{"compound": "trigonal GaMnInF6", "space_group": "P312, #149", "system": "biaxial ε∥ = +1.5%, (0001) plane", "method": "PBEsol0", "highest spin moment of any atom [Bohr magnetons]": 4.463, "strain energy [meV/atom]": 2.214, "avg. in-plane stress (+ = tension) [GPa]": 1.456}
{"compound": "InGa5NPSb4", "space_group": "Pmm2", "method": "PET-OMat-S (machine-learned potential)", "remark": "doubtful: the cell and its end members may not have kept one structure", "In6NPSb4–Ga6NPSb4 mixing energy (Pmm2 endmembers as reference) [meV/atom]": -29.70}
{"compound": "Li7O2Cl3", "space_group": "I4/mmm", "method": "DD-RSH-CAM", "computed energy gap [eV]": 8.7}
{"compound": "trigonal PbCdTeO6", "space_group": "P312, #149", "method": "DFT-PBEsol", "lowest q = 0 optical phonon frequency ν_opt (minus sign if imaginary) [cm-1]": 66.84}
{"compound": "tetragonal InCuTi2", "space_group": "P4/mmm, #123", "method": "PET-OMat-S (machine-learned potential)", "bulk modulus K [GPa]": 100}
{"compound": "orthorhombic ordered InSe0.5S0.5", "space_group": "Pmn21, #31", "method": "PET-MAD-S 1.6 (machine-learned potential)", "bulk modulus K [GPa]": 30}
{"compound": "Y6In3PN2", "space_group": "C2/m", "system": "on the lattice of Sc6In3PN2", "method": "PET-OMat-S (machine-learned potential)", "remark": "without LO-TO splitting", "maximum zone-center phonon frequency (no LO-TO splitting) [cm-1]": 486}
{"compound": "cubic ZrCa6Se8", "space_group": "Fm-3m, #225", "method": "PET-OMAD-S (machine-learned potential)", "formation energy from the elements [eV per atom]": -1.9}
{"compound": "hexagonal Ba2Zn2SiPb", "space_group": "P-6m2, #187", "method": "vdW-DF", "remark": "without LO-TO splitting", "maximum zone-center phonon frequency (no LO-TO splitting) [cm-1]": 202}
{"compound": "Heusler SnCo2Hf", "space_group": "Fm-3m, #225", "method": "DFT-HSE06", "formation energy from the elements [eV per atom]": -0.5}
{"compound": "monoclinic PbSr2SiCl2", "space_group": "C2/c, #15", "method": "PET-MAD-S 1.6 (machine-learned potential)", "bulk modulus K [GPa]": 28}
{"compound": "orthorhombic Sc2RbCl7", "space_group": "Cmmm, #65", "method": "evGW@r²SCAN", "computed energy gap [eV]": 6.5}
{"compound": "rhombohedral GaZnCuBa", "space_group": "R3m, #160", "method": "DFT-r2SCAN", "mean atomic volume [A^3/atom]": 24}
{"compound": "rhombohedral CaSrSSe", "space_group": "R3m, #160", "method": "DFT-PBEsol", "remark": "without LO-TO splitting", "maximum zone-center phonon frequency (no LO-TO splitting) [cm-1]": 234}
{"compound": "Ni2CuIn", "space_group": "P4/mmm", "system": "on the lattice of Pd2CuIn", "method": "OFR2", "average DOS within approximately ±0.2 eV of the Fermi level [states/eV per atom]": 0.449, "average vF [10⁵ m/s]": 3.647, "highest spin moment of any atom [Bohr magnetons]": 0.000}
{"compound": "rhombohedral Zn4SSe2Te", "space_group": "R3m, #160", "method": "DFT-r2SCAN", "remark": "without LO-TO splitting", "maximum zone-center phonon frequency (no LO-TO splitting) [cm-1]": 315}